crystal  symmetry  theory  remark  MnAl₂–MnIn₂ mixing energy (P4/mmm endmembers as reference) [meV per atom]
ordered MnAl₀.₅In₁.₅  #69  AM05  doubtful: it includes the strain energy of another functional's geometry  50.34